Calculated properties

Compound  Symmetry  Theory  Result
AgAl4GaS8  P-42m, no. 111  r2SCAN  rms displacement of Ag along c at 298 K 0.118 Å; 298 K rms displacement ⟨u_⊥c²⟩^(1/2) of silver atoms 0.173 Å; rms displacement of Ga along c at 298 K 0.092 Å; 298 K rms displacement ⟨u_⊥c²⟩^(1/2) of gallium atoms 0.097 Å; rms displacement of Al along c at 298 K 0.103 Å; 298 K rms displacement ⟨u_⊥c²⟩^(1/2) of aluminum atoms 0.093 Å
strontium metatantalate  C2/m, no. 12  r2SCAN  O rms displacement from equilibrium along a, ⟨u_a²⟩^(1/2), at 298 K 0.091 Å; rms vibrational amplitude of O in the b direction at 298 K 0.092 Å; rms displacement of O along c at 298 K 0.093 Å
Ba3Hf2MnO9  P-3m1, no. 164  r2SCAN+U  rms displacement of O along c at 298 K 0.077 Å; 298 K rms displacement ⟨u_⊥c²⟩^(1/2) of oxygen atoms 0.077 Å
GeSc4Se3  I4/mmm, no. 139  r2SCAN  rms displacement of Sc along c at 298 K 0.089 Å; 298 K rms displacement ⟨u_⊥c²⟩^(1/2) of scandium atoms 0.088 Å; rms displacement of Ge along c at 298 K 0.078 Å; 298 K rms displacement ⟨u_⊥c²⟩^(1/2) of germanium atoms 0.074 Å; rms displacement of Se along c at 298 K 0.081 Å; 298 K rms displacement ⟨u_⊥c²⟩^(1/2) of selenium atoms 0.077 Å
AgAs2In3Se2  P-4m2, no. 115  r2SCAN+rVV10  rms displacement of Ag along c at 298 K 0.220 Å; 298 K rms displacement ⟨u_⊥c²⟩^(1/2) of silver atoms 0.209 Å; rms displacement of In along c at 298 K 0.123 Å; 298 K rms displacement ⟨u_⊥c²⟩^(1/2) of indium atoms 0.116 Å; rms displacement of As along c at 298 K 0.112 Å; 298 K rms displacement ⟨u_⊥c²⟩^(1/2) of arsenic atoms 0.107 Å
In3Ni2  P-3m1, no. 164  r2SCAN  rms displacement of Ni along c at 298 K 0.081 Å; 298 K rms displacement ⟨u_⊥c²⟩^(1/2) of nickel atoms 0.092 Å; rms displacement of In along c at 298 K 0.083 Å; 298 K rms displacement ⟨u_⊥c²⟩^(1/2) of indium atoms 0.088 Å
LaMg2N4Nb  Pmn2_1, no. 31  r2SCAN  La rms displacement from equilibrium along a, ⟨u_a²⟩^(1/2), at 298 K 0.074 Å; rms vibrational amplitude of La in the b direction at 298 K 0.094 Å; rms displacement of La along c at 298 K 0.087 Å; Mg rms displacement from equilibrium along a, ⟨u_a²⟩^(1/2), at 298 K 0.083 Å; rms vibrational amplitude of Mg in the b direction at 298 K 0.080 Å; rms displacement of Mg along c at 298 K 0.086 Å
CsErTe3Zn  Cmcm, no. 63  r2SCAN+rVV10  Zn rms displacement from equilibrium along a, ⟨u_a²⟩^(1/2), at 298 K 0.128 Å; rms vibrational amplitude of Zn in the b direction at 298 K 0.146 Å; rms displacement of Zn along c at 298 K 0.117 Å; Te rms displacement from equilibrium along a, ⟨u_a²⟩^(1/2), at 298 K 0.110 Å; rms vibrational amplitude of Te in the b direction at 298 K 0.121 Å; rms displacement of Te along c at 298 K 0.110 Å